Task: estimate the r²SCAN result for tetragonal Ga4BP5 in I-4 (cell parameters taken from Ga4BAs5).
Answer: average distance from each atom to its closest neighbor 2.261 Å and mean first-shell distance ⟨R⟩ for the P site 2.261 Å

Task: estimate the HSE result for orthorhombic WSnO4 in Pnna ((100) biaxial strain, ε∥ = +2.25%, ε⊥ = 0).
Answer: average distance from each atom to its closest neighbor 1.887 Å, shortest Sn–X distance (X in the first shell) 2.204 Å and distance from tin to the furthest atom in its first coordination sphere 2.395 Å

Q: What does HSE06+D3 give for monoclinic InCl2Br in C2/m ([010], [001] shear strain component = +4.5%)?
A: The average distance from each atom to its closest neighbor is 2.568 Å, the shortest Cl–X distance (X in the first shell) is 2.535 Å and the distance from chlorine to the furthest atom in its first coordination sphere is 2.543 Å.

Task: estimate the HSE result for BeCuGaS3 in Cm (on the lattice of BeCuGaSe3).
Answer: average distance from each atom to its closest neighbor 2.252 Å and ⟨d⟩ from the S site to its 4 NNs 2.372 Å